First-principles data

Compound & Space group & System & Functional & Result \\
\hline
spinel zinc indate & - & gap: HSE06, wavelength: 589, thickness: 500 & r²SCAN & computed Kane energy EP of the lowest direct interband transition 0.00 eV \\
Al2Te5 & C2/m & - & G0W0 with spin-orbit coupling & computed E_gap 1.54 eV \\